tetragonal K₂MoBr₅I in I4mm, No. 107 by HSE06 hybrid DFT -> largest spin moment on one atom 1.758 μB